In3SbTe6, 2D form, using the Bi3SbTe6 cell parameters by GGA-PBEsol -> mean nearest-neighbor separation 2.872 angstrom, z_max − z_min of the atomic positions 7.203 angstrom, average nearest-neighbor distance at the 6-coordinate In site 3.055 angstrom
WTi4C5 (space group R-3m), +3.6% uniaxial deformation along [0001], cell otherwise fixed by GGA-PBE -> mean nearest-neighbor separation 2.186 angstrom, shortest Ti–neighbor distance in the first coordination shell 2.177 angstrom, largest Ti–ligand distance in the first coordination shell 2.218 angstrom
GaAl2P3 (space group P3m1), using the GaAl2As3 cell parameters by GGA-PBE -> mean nearest-neighbor separation 2.481 angstrom, average nearest-neighbor distance at the 4-coordinate P site 2.484 angstrom
Ga5AlP6 (space group P3m1), sheared by +6.75% between the [0001] and [1-100] axes by GGA-PBEsol -> mean nearest-neighbor separation 2.346 angstrom, shortest Al–neighbor distance in the first coordination shell 2.348 angstrom, largest Al–ligand distance in the first coordination shell 2.382 angstrom
SiAl6 (space group C2/m), using the GaAl6 cell parameters by GGA-PBEsol -> mean nearest-neighbor separation 2.815 angstrom, average nearest-neighbor distance at the 12-coordinate Si site 2.825 angstrom
titanium nitride (TiN) (space group P63/mmc), using the MoN cell parameters by GGA-PBEsol -> mean nearest-neighbor separation 2.153 angstrom, average nearest-neighbor distance at the 6-coordinate Ti site 2.162 angstrom
manganese germanium nitride (MnGeN2) (space group P3m1), +2% biaxial strain parallel to (0001), zero out-of-plane strain by GGA-PBE (remark: not the ground state) -> mean nearest-neighbor separation 1.929 angstrom, shortest N–neighbor distance in the first coordination shell 1.902 angstrom, largest N–ligand distance in the first coordination shell 2.167 angstrom
NbW2Mo2Si10 (space group Fmmm), +1.6% biaxial strain parallel to (100), zero out-of-plane strain by GGA-PBEsol -> mean nearest-neighbor separation 2.628 angstrom, shortest Mo–neighbor distance in the first coordination shell 2.626 angstrom, largest Mo–ligand distance in the first coordination shell 2.686 angstrom